Relaxed structures from a DFT study of interstitial H in amorphous In-Mg-Zn oxide (In:Mg:Zn = 3:1:2)

They can include metastable forms and reference structures, such as a clean host or a free molecule. Learned potentials proposed many of the starting structures, and made any amorphous part.

A periodic cell (HIn36Mg12O90Zn24, charge -1), relaxed in HSE06:
163
Lattice="12.6694 0 0 0 12.6694 0 0 0 12.6694" pbc="T T T"
O 5.555 1.552 0.008
In 8.084 9.506 0.096
Zn 2.492 5.397 0.311
O 8.031 11.66 0.417
Mg 0.718 2.532 0.502
O 4.075 11.689 0.481
O 8.682 1.966 0.583
Mg 6.013 12.287 0.612
O 2.498 1.725 0.755
In 12.245 5.804 0.79
In 6.683 5.92 0.77
O 11.091 7.513 0.826
Zn 11.912 12.383 0.789
In 4.271 2.873 0.938
In 4.548 8.111 0.896
O 11.689 1.749 0.973
O 0.981 4.316 1.176
Zn 12.132 9.207 1.174
Mg 2.764 10.429 1.54
O 3.23 6.522 1.725
Mg 9.252 7.204 1.726
O 5.348 4.486 1.756
O 6.309 7.688 1.892
O 8.991 9.229 1.911
O 11.503 10.909 1.966
Zn 9.521 11.28 1.977
O 8.185 5.387 2.158
Zn 8.217 1.329 2.355
O 1.055 9.179 2.354
O 1.675 11.82 2.363
O 6.707 0.058 2.64
In 2.326 0.978 2.777
O 3.924 9.255 2.772
O 9.934 0.545 2.889
O 0.4 6.33 2.859
O 4.123 2.08 2.95
In 11.303 2.093 2.981
Zn 4.037 5.291 3.141
Mg 0.74 4.324 3.154
Zn 6.711 4.27 3.17
In 2.281 7.693 3.172
O 0.714 2.249 3.3
O 11.276 4.133 3.418
Mg 9.343 4.485 3.394
O 7.984 2.859 3.597
O 9.971 7.15 3.637
In 0.359 10.734 3.653
Zn 5.487 1.026 3.784
In 5.96 7.948 3.825
Zn 9.65 9.144 3.866
O 9.103 10.999 3.98
O 2.461 4.489 4.265
O 4.243 6.891 4.35
In 12.004 7.288 4.361
Zn 4.152 10.319 4.391
In 7.172 11.48 4.352
O 5.217 4.2 4.479
O 7.142 6.45 4.707
O 11.576 9.339 4.767
O 5.119 11.973 4.812
O 2.597 1.042 4.91
O 2.272 10.5 4.934
O 12.371 12.284 4.871
In 10.25 12.575 4.911
O 6.209 9.628 4.966
In 3.696 2.848 5.077
O 1.402 7.526 5.09
O 11.031 1.934 5.191
In 0.538 1.546 5.411
O 9.143 4.418 5.414
In 9.077 6.644 5.521
O 8.19 0.401 5.609
O 5.757 1.781 5.652
In 7.889 2.647 5.737
In 11.187 4.032 5.79
In 5.497 5.747 5.804
O 8.886 8.832 5.831
In 1.97 5.595 5.971
O 11.221 6.201 5.991
Zn 2.441 12.032 6.055
O 0.553 3.504 6.181
Zn 1.82 9.065 6.215
Zn 10.56 9.635 6.553
In 5.474 12.542 6.821
O 10.417 11.717 6.896
O 3.844 5.566 7.018
In 7.137 9.106 6.952
O 6.75 4.149 7.082
O 1.265 0.521 7.171
O 3.474 2.676 7.242
O 6.111 7.304 7.173
O 3.443 8.817 7.24
H 1.098 5.968 7.387
Zn 5.377 2.761 7.481
O 6.976 11.178 7.453
O 9.005 6.83 7.633
O 0.914 10.199 7.605
O 3.659 11.995 7.654
In 8.635 12.605 7.707
O 8.733 2.058 7.765
In 12.339 12.025 7.751
O 11.167 4.089 7.978
Zn 0.3 3.18 8.193
Mg 2.822 1.042 8.285
In 7.397 5.809 8.273
In 10.801 6.079 8.343
O 6.088 1.126 8.373
In 4.322 7.36 8.416
O 10.812 9.209 8.403
Mg 3.508 4.304 8.486
O 11.95 1.457 8.628
Mg 0.027 8.835 8.783
In 2.918 10.095 8.803
Zn 10.316 2.613 8.907
O 12.536 6.899 8.851
In 7.414 2.96 9.203
O 1.693 4.029 9.22
O 7.437 9.046 9.189
Zn 9.297 8.513 9.38
O 5.284 3.473 9.53
O 8.66 4.574 9.486
Zn 6.97 10.947 9.622
O 3.488 5.932 9.696
O 6.079 6.326 9.675
O 12.144 11.525 9.736
O 8.75 11.941 9.686
In 1.453 6.157 9.817
O 1.732 8.488 9.767
O 4.616 9.069 9.79
O 3.245 1.355 10.263
O 10.126 6.871 10.271
In 5.346 1.133 10.412
Zn 10.395 10.943 10.381
O 2.631 11.166 10.566
In 12.036 0.902 10.715
O 7.359 1.676 10.768
O 10.177 2.06 10.775
Mg 2.301 3.044 10.804
In 6.19 8.043 10.76
O 5.722 11.796 10.801
Mg 5.018 5.091 10.881
Zn 0.734 10.782 11.058
O 9.529 9.454 11.231
O 0.584 2.438 11.287
In 9.01 5.495 11.401
Mg 4.368 10.402 11.473
In 8.83 0.436 11.629
Zn 10.923 8.099 11.607
Zn 1.673 8.323 11.718
O 7.097 4.558 11.88
O 1.12 6.393 11.93
O 12.559 9.24 11.891
O 10.69 12.268 11.89
In 2.718 0.139 12.004
O 3.544 4.072 12.002
O 5.164 6.692 12.143
O 0.71 12.401 12.164
O 6.047 9.432 12.308
Zn 7.138 2.763 12.443
O 8.2 7.191 12.485
Zn 10.387 2.839 12.583
O 10.568 4.753 12.617
O 3.074 9.2 12.656

A periodic cell (HIn36Mg12O90Zn24, charge -1), relaxed in r2SCAN:
163
Lattice="12.6694 0 0 0 12.6694 0 0 0 12.6694" pbc="T T T"
Zn 10.242 2.875 0.045
O 1.466 6.973 0.04
O 3.171 9.235 0.047
In 8.133 9.434 0.046
O 5.564 1.485 0.087
O 8.074 11.611 0.432
Zn 2.605 5.387 0.508
O 8.615 1.926 0.639
O 4.167 11.666 0.564
Mg 0.712 2.592 0.668
In 6.744 5.88 0.735
O 11.261 7.347 0.681
O 2.488 1.73 0.793
Mg 6.063 12.309 0.826
Zn 11.929 12.361 0.775
H 1.449 7.4 0.913
In 4.582 8.055 0.923
O 11.641 1.738 0.956
In 4.319 2.855 1.015
O 0.91 4.457 1.132
Zn 12.203 9.075 1.2
Mg 2.841 10.371 1.626
Mg 9.544 7.079 1.707
O 5.454 4.468 1.817
O 9.18 9.097 1.776
O 3.364 6.518 1.898
O 6.4 7.686 1.863
O 11.539 10.864 1.906
Zn 9.552 11.247 1.931
O 8.33 5.451 2.051
O 1.646 11.802 2.227
Zn 8.217 1.354 2.441
O 1.134 9.111 2.421
O 6.741 0.053 2.715
In 2.317 0.93 2.803
O 9.934 0.519 2.906
O 4.012 9.242 2.862
O 4.129 2.034 2.996
In 11.299 2.069 3.001
Mg 0.687 4.438 3.114
O 0.723 2.292 3.217
Zn 4.045 5.254 3.222
O 0.652 6.38 3.217
Zn 6.758 4.47 3.322
Mg 9.369 4.496 3.355
In 2.374 7.668 3.43
O 11.275 4.113 3.465
O 7.987 2.93 3.59
In 0.386 10.723 3.625
O 10.009 7.131 3.664
Zn 5.529 1.047 3.846
In 5.944 7.93 3.799
Zn 9.619 9.09 3.795
O 9.087 10.931 3.891
O 2.446 4.503 4.285
In 12.037 7.359 4.416
In 7.192 11.466 4.444
O 5.188 4.207 4.532
O 4.219 6.941 4.461
Zn 4.183 10.334 4.476
O 7.069 6.311 4.627
O 11.561 9.392 4.715
O 12.398 12.321 4.786
O 2.531 1.011 4.928
O 5.126 11.989 4.866
In 10.288 12.475 4.904
In 3.623 2.868 5.022
O 6.195 9.604 4.977
O 2.29 10.552 4.951
O 11.049 1.918 5.253
In 0.526 1.623 5.412
O 9.11 4.444 5.401
O 1.389 7.579 5.434
In 9.005 6.627 5.526
O 8.294 0.362 5.601
O 5.886 1.759 5.656
In 7.902 2.656 5.742
In 11.128 4.028 5.776
O 8.841 8.8 5.799
In 5.355 5.756 5.889
O 11.211 6.198 5.966
O 0.561 3.692 6.105
In 1.738 5.589 6.078
Zn 2.302 12.052 6.189
Zn 1.966 9.149 6.334
Zn 10.565 9.529 6.487
O 10.413 11.533 6.904
In 5.428 12.584 6.871
In 7.07 9.084 6.95
O 3.564 2.708 7.103
O 6.68 4.208 7.057
O 3.604 5.646 7.096
O 1.122 0.669 7.214
O 6.045 7.28 7.173
O 3.618 8.975 7.325
Zn 5.42 2.759 7.426
O 6.963 11.183 7.419
O 1.149 10.431 7.617
O 9.025 6.795 7.66
O 3.582 12.211 7.745
In 8.664 12.614 7.716
O 8.711 2.081 7.756
In 12.273 12.076 7.85
O 11.141 4.104 7.988
O 0.614 5.873 7.974
In 11.111 6.307 8.129
O 11.084 8.547 8.094
Zn 0.365 3.765 8.166
In 7.349 5.835 8.261
O 6.14 1.152 8.384
Mg 2.595 1.41 8.359
Mg 3.493 4.23 8.501
In 4.133 7.324 8.551
O 11.532 1.092 8.846
Mg 0.107 9.216 8.789
In 3.157 10.353 8.822
Zn 10.268 2.662 8.917
O 1.902 3.215 9.038
O 7.504 8.988 9.138
In 7.349 2.928 9.25
Zn 9.38 8.372 9.281
O 8.591 4.546 9.411
O 5.203 3.414 9.558
O 5.897 6.276 9.611
Zn 6.972 10.877 9.57
O 12.039 10.885 9.569
O 1.542 8.231 9.663
O 8.706 11.916 9.701
O 3.276 5.76 9.787
O 4.531 8.964 9.925
In 1.22 6.126 10.011
O 10.422 6.816 10.173
In 5.288 1.066 10.397
O 3.21 1.268 10.433
Zn 10.329 10.988 10.416
O 5.545 11.677 10.52
O 2.545 11.017 10.697
O 7.288 1.613 10.808
O 10.032 2.218 10.845
In 6.255 7.942 10.785
In 11.959 1.231 10.877
Mg 2.294 3.001 10.923
Mg 4.941 5.039 10.91
O 9.576 9.377 11.117
Zn 0.578 10.934 11.09
In 9.017 5.486 11.22
O 0.456 2.81 11.445
Zn 1.838 8.601 11.528
In 8.808 0.449 11.647
Zn 11.05 8.16 11.562
Mg 4.439 10.351 11.552
O 7.077 4.508 11.823
O 10.723 12.323 11.819
O 12.639 9.318 11.945
O 0.662 12.607 12.046
In 2.75 0.064 12.123
O 3.54 4.062 12.114
O 8.037 7.199 12.088
O 5.139 6.626 12.167
O 6.101 9.422 12.288
Zn 7.084 2.746 12.47
In 12.343 5.608 12.487
O 10.423 4.752 12.563

A periodic cell (HIn36Mg12O90Zn24, charge -1), relaxed in HSE06:
163
Lattice="12.6694 0 0 0 12.6694 0 0 0 12.6694" pbc="T T T"
Zn 10.25 2.871 0.033
In 8.134 9.433 0.041
O 5.568 1.496 0.095
O 1.454 6.978 0.051
O 3.186 9.237 0.051
O 8.078 11.613 0.421
Zn 2.585 5.384 0.503
O 4.172 11.678 0.545
O 8.619 1.922 0.632
Mg 0.719 2.6 0.648
In 6.745 5.883 0.744
O 11.253 7.344 0.678
O 2.491 1.728 0.799
Mg 6.067 12.322 0.829
Zn 11.925 12.374 0.769
H 1.446 7.385 0.928
In 4.567 8.039 0.927
O 11.655 1.75 0.966
In 4.319 2.852 1.016
O 0.885 4.462 1.123
Zn 12.214 9.077 1.197
Mg 2.861 10.376 1.625
Mg 9.55 7.083 1.726
O 5.442 4.468 1.825
O 9.16 9.095 1.776
O 3.343 6.522 1.9
O 6.366 7.669 1.874
O 11.546 10.871 1.902
Zn 9.554 11.231 1.933
O 8.333 5.463 2.057
O 1.686 11.802 2.254
Zn 8.223 1.356 2.441
O 1.136 9.116 2.431
O 6.738 0.058 2.726
In 2.305 0.946 2.803
O 9.946 0.54 2.914
O 4.007 9.243 2.867
O 4.12 2.038 3.002
In 11.318 2.071 3.005
Mg 0.67 4.456 3.105
O 0.726 2.303 3.231
Zn 4.043 5.266 3.225
O 0.635 6.395 3.217
Zn 6.74 4.461 3.333
Mg 9.356 4.484 3.356
In 2.363 7.665 3.429
O 11.261 4.104 3.463
O 7.974 2.931 3.599
In 0.399 10.728 3.617
O 10.009 7.14 3.68
In 5.946 7.931 3.804
Zn 9.622 9.095 3.811
Zn 5.519 1.052 3.865
O 9.091 10.94 3.893
O 2.429 4.528 4.287
In 12.033 7.355 4.429
In 7.202 11.477 4.446
O 4.225 6.947 4.453
Zn 4.182 10.348 4.464
O 5.167 4.207 4.552
O 7.064 6.314 4.634
O 11.577 9.384 4.716
O 12.399 12.333 4.744
O 2.522 1.032 4.923
O 5.145 11.983 4.886
In 10.303 12.479 4.892
In 3.58 2.895 5.007
O 6.229 9.604 4.963
O 2.292 10.552 4.965
O 11.068 1.922 5.256
In 0.523 1.622 5.416
O 9.118 4.43 5.399
O 1.395 7.568 5.432
In 9.002 6.614 5.523
O 8.324 0.351 5.6
O 5.929 1.741 5.672
In 7.911 2.65 5.747
In 11.133 4.028 5.773
O 8.851 8.788 5.814
In 5.348 5.766 5.888
O 11.21 6.189 5.965
O 0.561 3.696 6.103
In 1.736 5.594 6.092
Zn 2.314 12.063 6.183
Zn 1.962 9.148 6.339
Zn 10.578 9.525 6.488
In 7.083 9.078 6.943
O 10.444 11.543 6.895
In 5.442 12.58 6.885
O 3.558 2.722 7.078
O 6.682 4.213 7.053
O 3.602 5.651 7.092
O 1.121 0.661 7.207
O 6.047 7.283 7.167
Zn 5.411 2.768 7.394
O 3.596 8.959 7.354
O 6.98 11.186 7.407
O 9.016 6.757 7.645
O 1.138 10.423 7.633
O 3.593 12.197 7.737
In 8.692 12.597 7.699
O 8.69 2.06 7.763
In 12.287 12.071 7.866
O 11.135 4.097 7.982
O 0.602 5.868 7.982
In 11.097 6.295 8.125
O 11.082 8.531 8.095
Zn 0.37 3.769 8.161
Mg 2.605 1.418 8.34
In 7.335 5.827 8.261
O 6.093 1.169 8.394
Mg 3.499 4.237 8.501
In 4.143 7.324 8.559
Mg 0.096 9.209 8.799
In 3.148 10.347 8.826
O 11.555 1.084 8.853
Zn 10.265 2.642 8.906
O 1.915 3.209 9.029
O 7.507 8.983 9.119
In 7.323 2.921 9.241
Zn 9.375 8.357 9.285
O 8.548 4.54 9.428
O 5.205 3.444 9.546
O 5.896 6.294 9.608
Zn 6.99 10.875 9.559
O 12.032 10.881 9.569
O 1.518 8.228 9.682
O 8.715 11.928 9.685
O 3.268 5.771 9.778
O 4.533 8.962 9.927
In 1.217 6.133 10.01
O 10.407 6.807 10.163
In 5.294 1.043 10.401
O 3.231 1.263 10.441
Zn 10.325 10.994 10.428
O 5.561 11.669 10.516
O 2.548 11.016 10.691
O 7.283 1.61 10.801
O 10.041 2.202 10.84
In 6.245 7.94 10.795
In 11.963 1.226 10.875
Mg 2.309 2.996 10.911
Mg 4.935 5.048 10.906
O 9.57 9.379 11.12
Zn 0.581 10.933 11.081
In 9.002 5.487 11.22
O 0.477 2.782 11.428
Zn 1.832 8.599 11.547
In 8.809 0.459 11.642
Zn 11.041 8.159 11.562
Mg 4.452 10.352 11.552
O 7.083 4.516 11.849
O 10.72 12.338 11.817
O 12.635 9.323 11.947
O 0.667 12.6 12.045
In 2.747 0.066 12.12
O 3.537 4.058 12.123
O 8.022 7.198 12.072
O 5.141 6.624 12.175
O 6.115 9.415 12.284
Zn 7.091 2.745 12.461
O 10.424 4.748 12.527
In 12.331 5.613 12.476

A periodic cell (In36Mg12O90Zn24), relaxed in r2SCAN:
162
Lattice="12.6694 0 0 0 12.6694 0 0 0 12.6694" pbc="T T T"
Zn 10.307 2.901 0.041
O 10.556 4.792 0.027
O 3.1 9.14 0.022
In 8.126 9.493 0.017
O 5.559 1.47 0.069
Zn 2.517 5.367 0.316
O 8.067 11.636 0.409
O 4.127 11.604 0.534
O 8.66 1.947 0.638
Mg 0.727 2.562 0.56
In 6.726 5.832 0.693
O 2.483 1.686 0.77
In 12.268 5.795 0.83
O 11.1 7.508 0.837
Mg 6.037 12.268 0.755
Zn 11.951 12.353 0.764
In 4.584 8.025 0.885
O 11.683 1.725 0.95
In 4.286 2.834 0.973
O 1.024 4.333 1.232
Zn 12.124 9.18 1.278
Mg 2.804 10.351 1.589
O 3.241 6.489 1.728
Mg 9.269 7.174 1.714
O 5.4 4.456 1.765
O 9.026 9.191 1.837
O 6.375 7.613 1.851
O 11.498 10.925 1.96
Zn 9.508 11.286 1.969
O 8.255 5.408 2.076
O 1.623 11.783 2.248
Zn 8.205 1.342 2.418
O 1.073 9.119 2.448
O 6.736 0.026 2.678
In 2.317 0.908 2.8
O 3.985 9.213 2.807
O 9.923 0.529 2.929
O 0.433 6.325 2.899
O 4.118 2.021 2.97
In 11.312 2.048 2.987
Zn 4.021 5.241 3.12
Mg 0.755 4.313 3.2
O 0.72 2.233 3.307
Zn 6.745 4.431 3.257
Mg 9.362 4.465 3.329
In 2.319 7.62 3.263
O 11.286 4.105 3.404
O 7.979 2.907 3.579
O 9.945 7.135 3.628
In 0.376 10.735 3.672
Zn 5.523 1.02 3.803
In 5.922 7.932 3.775
Zn 9.598 9.113 3.816
O 9.091 10.957 3.947
O 2.455 4.51 4.269
O 4.186 6.89 4.341
In 11.988 7.322 4.315
Zn 4.161 10.32 4.416
In 7.176 11.462 4.431
O 5.189 4.193 4.465
O 7.063 6.338 4.618
O 11.56 9.353 4.707
O 5.111 11.966 4.835
O 2.553 0.983 4.938
O 2.282 10.513 4.938
O 12.384 12.284 4.895
In 10.27 12.499 4.94
In 3.67 2.836 5.011
O 6.182 9.59 4.966
O 11.071 1.929 5.255
O 1.35 7.456 5.252
In 0.545 1.599 5.44
O 9.121 4.437 5.375
In 8.997 6.615 5.495
O 8.271 0.381 5.622
O 5.86 1.739 5.625
In 7.89 2.647 5.723
In 11.131 4.02 5.767
In 5.368 5.734 5.816
O 8.848 8.784 5.789
O 11.253 6.183 5.928
O 0.579 3.719 6.105
In 1.774 5.554 6.08
Zn 1.885 9.062 6.228
Zn 2.297 12.008 6.192
Zn 10.56 9.534 6.473
In 7.097 9.078 6.935
O 10.373 11.521 6.923
In 5.399 12.542 6.851
O 6.683 4.207 7.009
O 3.633 5.619 7.048
O 3.619 2.671 7.098
O 6.069 7.262 7.133
O 1.14 0.652 7.239
O 3.473 8.836 7.297
Zn 5.486 2.704 7.434
O 6.945 11.151 7.43
O 1.083 10.369 7.532
O 9.05 6.78 7.63
O 3.574 12.116 7.739
In 8.617 12.633 7.737
O 8.704 2.111 7.77
In 12.255 12.062 7.812
O 11.166 4.105 7.976
O 0.599 5.897 8.058
In 11.097 6.3 8.106
O 11.059 8.536 8.084
Zn 0.368 3.733 8.182
In 7.404 5.789 8.229
Mg 2.632 1.38 8.343
O 6.175 1.081 8.368
Mg 3.576 4.203 8.455
In 4.299 7.306 8.468
O 11.519 1.085 8.811
Mg 0.054 9.233 8.771
In 3.052 10.228 8.793
Zn 10.283 2.663 8.913
O 1.952 3.266 8.998
O 7.535 8.961 9.142
In 7.403 2.96 9.302
Zn 9.416 8.374 9.295
O 8.669 4.572 9.446
O 5.271 3.41 9.517
O 5.995 6.261 9.599
Zn 6.981 10.858 9.575
O 12.063 10.9 9.579
O 3.41 5.763 9.72
O 8.716 11.909 9.707
O 1.488 8.374 9.758
O 4.591 8.96 9.843
In 1.456 6.294 9.885
O 10.524 6.798 10.196
In 5.334 1.015 10.38
O 3.258 1.246 10.379
Zn 10.341 10.982 10.412
O 2.581 11.016 10.656
O 5.644 11.657 10.653
In 11.974 1.173 10.838
O 7.312 1.608 10.809
In 6.294 7.934 10.769
O 10.074 2.242 10.854
Mg 2.343 2.954 10.862
Mg 5.007 5.009 10.876
O 9.591 9.362 11.122
Zn 0.642 10.844 11.081
O 0.511 2.74 11.345
In 9.144 5.469 11.289
Mg 4.4 10.302 11.505
In 8.833 0.461 11.65
Zn 11.045 8.113 11.61
O 7.141 4.473 11.8
Zn 1.65 8.395 11.768
O 10.731 12.314 11.817
O 3.56 4.029 12.03
O 1.118 6.411 11.955
O 12.593 9.301 12.032
O 0.672 12.546 12.024
In 2.758 0.045 12.073
O 5.167 6.609 12.112
O 8.144 7.166 12.208
O 6.079 9.373 12.289
Zn 7.092 2.718 12.488
